Calculated properties

Within HSEsol, orthorhombic InGa₂As₃ in Imm2, orthorhombic is found to have a calculated band gap of 0.83 eV.